DFT results

Within DFT-HSE06, KNpGeBr<sub>6</sub> in P-31c, trigonal is found to have a calculated band gap of 3.76 eV.
Within r²SCAN+U, Ba<sub>4</sub>Mn<sub>3</sub>AmO<sub>12</sub> in R-3m, rhombohedral is found to have a calculated band gap of 1.24 eV.
Within DFT-HSE06, K<sub>2</sub>AgCaCl<sub>5</sub> in Cmc2<sub>1</sub>, orthorhombic is found to have a calculated band gap of 4.61 eV.
Within DFT-r2SCAN, TiFeGe<sub>2</sub> in Pbam, orthorhombic is found to have a calculated band gap of 0.00 eV.